{"formula": "SrZrO3", "sg": "Cmcm", "case": "+3.6% shear strain between [100] and [001]", "xc": "DFT-PBEsol", "remark": "doubtful", "orientationally averaged effective hole mass (harmonic average) [m₀]": 1.859}
{"formula": "Ga₃Al₃Sb₂PAs₃", "sg": "Cm, No. 8", "xc": "SCAN", "orientationally averaged effective hole mass (harmonic average) [m₀]": 0.171}